compound; case; functional; remark; change in adsorption energy relative to the clean surface (positive = weaker binding) [eV]
CH3OH adsorbed on Ru(10-15) precovered with 1.8 acac per nm²; 1.69 nm² cell, acac: acetylacetonate; r²SCAN+rVV10//rev-vdW-DF2; "the same calculation in rev-vdW-DF2 missed its lab check on clean surfaces; the clean surface's cell may differ in width"; -0.51
CH3CH2I adsorbed on Rh(111) precovered with 2.5 Me-amd per nm²; 1.57 nm² cell, Me-amd: N,N'-dimethylacetamidinate; optB88-vdW//rev-vdW-DF2; "the same calculation in rev-vdW-DF2 missed its lab check on clean surfaces; the clean surface's cell may differ in width"; 0.23